DFT results

GGA-PBEsol run on In5PdSc (P4/mmm, tetragonal), neutral oxygen interstitial defect (O_{i}), calculated in a cell of 28 atoms finished: density of states within about 0.4 eV of the Fermi energy = 0.384 states/eV per atom
EV93 run on RuY2LaCa (P4/mmm, tetragonal), neutral vacancy on the calcium sublattice (V_{Ca}), calculated in a cell of 30 atoms finished: density of states within about 0.4 eV of the Fermi energy = 1.042 states/eV per atom
vdW-DF run on MoTa2Zr2C5 (Cm, monoclinic), substitutional phosphorus impurity at the carbon site (P_{C}) (next to 6 Ta), sublattice concentration 1/15 finished: density of states within about 0.4 eV of the Fermi energy = 0.361 states/eV per atom
HSE12 run on Cu13Au2 (P-1, triclinic), substitutional cadmium impurity at the gold site (Cd_{Au}), sublattice concentration 1/4 finished: density of states within about 0.4 eV of the Fermi energy = 0.221 states/eV per atom
GGA-PBEsol run on ordered Hf1.5Zr0.5CSn (P3m1, trigonal), neutral vacancy on the carbon sublattice (V_{C}) (next to 6 Hf), calculated in a cell of 32 atoms finished: density of states within about 0.4 eV of the Fermi energy = 0.431 states/eV per atom
rev-vdW-DF2 run on InPd6Sb (P-6m2, hexagonal), neutral nitrogen interstitial defect (N_{i}), calculated in a cell of 24 atoms finished: density of states within about 0.4 eV of the Fermi energy = 0.449 states/eV per atom
r²SCAN run on inverse Heusler CoFe2Ge, substitutional copper impurity at the cobalt site (Cu_{Co}), 12.5% Cu doping finished: density of states within about 0.4 eV of the Fermi energy = 0.518 states/eV per atom, spin polarisation near the Fermi level = -18.23 %, M_tot per cell = 44.26 Bohr magnetons, maximum atom-resolved spin moment = 2.818 Bohr magnetons
r²SCAN run on 1T-tantalum disulfide finished: density of states within about 0.4 eV of the Fermi energy = 0.455 states/eV per atom
TASK run on FeRe4Si3 (I4/mcm, tetragonal) finished: density of states within about 0.4 eV of the Fermi energy = 0.617 states/eV per atom, spin polarisation near the Fermi level = -13.54 %, maximum atom-resolved spin moment = 2.713 Bohr magnetons
r²SCAN run on RuNiSi (Pnma) finished: density of states within about 0.4 eV of the Fermi energy = 0.773 states/eV per atom, Hill shear modulus = 103.4 GPa, Young's modulus (Voigt–Reuss–Hill average) = 273.6 GPa, Poisson's ratio (Voigt–Reuss–Hill average) = 0.324, longitudinal sound velocity vl (polycrystalline) = 6.715 km/s, isotropic aggregate VS = 3.430 km/s
LDA run on Ga6AuLa (P4/mmm, tetragonal) finished: density of states within about 0.4 eV of the Fermi energy = 0.290 states/eV per atom
BEEF-vdW run on Al4GaAg3Ba2 (C222, orthorhombic) finished: density of states within about 0.4 eV of the Fermi energy = 0.576 states/eV per atom
GGA-PBEsol run on Zr5Sb3As (P63/mcm, hexagonal), substitutional phosphorus impurity at the antimony site (P_{Sb}), sublattice concentration 1/12 finished: density of states within about 0.4 eV of the Fermi energy = 0.543 states/eV per atom
r²SCAN run on Al2Hf2Si2C5 (R3m, rhombohedral), substitutional cadmium impurity at the aluminum site (Cd_{Al}) (3-fold site), sublattice concentration 1/8 finished: density of states within about 0.4 eV of the Fermi energy = 0.133 states/eV per atom
r2SCAN+rVV10 run on 2H-AgNiO2 (P63/mmc), neutral Ni vacancy, 32-atom cell (remark: doubtful: the cells may differ in a second way, such as a distortion that only some of them made, so their differences needn't come from the stated change) finished: density of states within about 0.4 eV of the Fermi energy = 0.330 states/eV per atom, spin polarisation near the Fermi level = 63.81 %, maximum atom-resolved spin moment = 1.145 Bohr magnetons
GGA-PBEsol run on Rh9TaNp2 (P-3m1, trigonal) finished: density of states within about 0.4 eV of the Fermi energy = 1.632 states/eV per atom, spin polarisation near the Fermi level = 56.03 %, Hill shear modulus = 104.8 GPa, Young's modulus (Voigt–Reuss–Hill average) = 275.8 GPa, highest Γ-point phonon frequency of the simulation cell = 225.1 cm-1, maximum atom-resolved spin moment = 2.000 Bohr magnetons
GGA-PBEsol run on IrIn2BiO8 (Cmmm), neutral O interstitial, 24-atom cell (remark: not the ground state; doubtful: the moment doesn't fit the electron count, so bands are partly filled on this k-mesh) finished: density of states within about 0.4 eV of the Fermi energy = 0.345 states/eV per atom, spin polarisation near the Fermi level = 6.95 %, M_tot per cell = 2.924 Bohr magnetons, maximum atom-resolved spin moment = 0.593 Bohr magnetons
HSE06 run on AlCo2Ge (P4/mmm, tetragonal), neutral vacancy on the germanium sublattice (V_{Ge}), calculated in a cell of 32 atoms finished: density of states within about 0.4 eV of the Fermi energy = 0.282 states/eV per atom
GGA-PBEsol run on Cu3IrMg4 (P4/mmm, tetragonal), neutral copper antisite on the iridium site (Cu_{Ir}), calculated in a cell of 32 atoms finished: density of states within about 0.4 eV of the Fermi energy = 0.352 states/eV per atom
GGA-PBEsol run on ScNi4Au (F-43m), neutral Ni vacancy, 24-atom cell finished: density of states within about 0.4 eV of the Fermi energy = 1.121 states/eV per atom, spin polarisation near the Fermi level = -16.21 %, M_tot per cell = 2.604 Bohr magnetons, maximum atom-resolved spin moment = 0.251 Bohr magnetons
r²SCAN run on Zr6ScN8 (Fm-3m, cubic), neutral vacancy on the nitrogen sublattice (V_{N}) (6-fold site), calculated in a cell of 30 atoms finished: density of states within about 0.4 eV of the Fermi energy = 0.176 states/eV per atom
r²SCAN run on ordered Zr0.25Ti0.75N (I4/mmm, tetragonal), substitutional boron impurity at the nitrogen site (B_{N}) (next to 4 Ti and 2 Zr), sublattice concentration 1/16 finished: density of states within about 0.4 eV of the Fermi energy = 0.386 states/eV per atom
LDA run on Pt2Sn3 (P63/mmc), Pb substituting for Pt, 25% Pb finished: density of states within about 0.4 eV of the Fermi energy = 0.389 states/eV per atom
LDA run on Y4GeBi2Te (P2/m, monoclinic), neutral bismuth antisite on the tellurium site (Bi_{Te}), calculated in a cell of 32 atoms finished: density of states within about 0.4 eV of the Fermi energy = 0.252 states/eV per atom
HSEsol run on Al3Ta4 (P6/mmm, hexagonal), substitutional hafnium impurity at the tantalum site (Hf_{Ta}) (8-fold site), sublattice concentration 1/16 finished: density of states within about 0.4 eV of the Fermi energy = 0.551 states/eV per atom
r2SCAN+D3(BJ) run on A15 Nb3Si, substitutional hafnium impurity at the niobium site (Hf_{Nb}), sublattice concentration 1/24 finished: density of states within about 0.4 eV of the Fermi energy = 1.005 states/eV per atom
HSE06 run on CuAgSc4 (P4/mmm, tetragonal), substitutional platinum impurity at the copper site (Pt_{Cu}), sublattice concentration 1/4 finished: density of states within about 0.4 eV of the Fermi energy = 0.714 states/eV per atom, spin polarisation near the Fermi level = 4.93 %, M_tot per cell = 9.819 Bohr magnetons, maximum atom-resolved spin moment = 0.456 Bohr magnetons
r²SCAN run on PdHf2Si2 (C2/m, monoclinic) finished: density of states within about 0.4 eV of the Fermi energy = 0.382 states/eV per atom
HISS run on Al2CuCo3 (P4mm, tetragonal), neutral vacancy on the copper sublattice (V_{Cu}), calculated in a cell of 24 atoms (remark: doubtful: the run may have ended in a false, metastable or unconverged electronic or spin state) finished: density of states within about 0.4 eV of the Fermi energy = 0.243 states/eV per atom, spin polarisation near the Fermi level = -8.81 %, M_tot per cell = 20.34 Bohr magnetons
BEEF-vdW run on In3Ga2AlN3As3 (Cm) finished: density of states within about 0.4 eV of the Fermi energy = 0.163 states/eV per atom, mixing enthalpy with respect to P31m Ga5AlN3As3 and P31m In5AlN3As3 = -80.94 meV/atom
LDA run on ordered Hf0.5Ti0.5ZrCoSi2 (C222, orthorhombic) finished: density of states within about 0.4 eV of the Fermi energy = 0.918 states/eV per atom, spin polarisation near the Fermi level = 7.57 %, maximum atom-resolved spin moment = 0.584 Bohr magnetons
GGA-PBEsol run on ScZr2As (Cmcm), Sb substituting for As, 1 in 6 finished: density of states within about 0.4 eV of the Fermi energy = 0.886 states/eV per atom